First-principles data

According to r²SCAN ΔSCF on r²SCAN+rVV10 geometries, a Sb atom (in C10H28GeO2SbSi2; bonded to 2 Si and Ge) of the adsorbed product of the step O-Ge(OEt)3* + Sb(SiMe3)3 → O-Ge(OEt)2(Sb(SiMe3)2)* + SiMe3(OEt) (earlier: Ge(OEt)4 binds at O-H and loses OEt as EtOH) on α-cristobalite SiO2(101) slab with single (Q3) silanols at a coverage of 4.9 nm⁻² (coverage 0.61 per nm²) (remark: its lab check passed, but had no case like this; its calibration, in a metal, may not carry over; the product may have lower forms; less sure, as electrons probably drifted into a level that the hole pulls down) has a Sb 3d5/2 BE (vs. E_vac of the adsorbate-free surface, one-point calibration to experiment) of 534.00 eV. At the PBEsol ΔSCF on r²SCAN+rVV10 geometries level, a Sb atom (bonded to 3 N, and to 2 Cu of the surface) of intact adsorbed Sb(NMe2)3 on bare Cu(111) (coverage 1.14 per nm²) (remark: its lab check passed, but had no case like this; its calibration, in a metal, may not carry over) shows a BE(Sb 3d5/2) relative to the Fermi edge with single-line experimental calibration of 527.99 eV.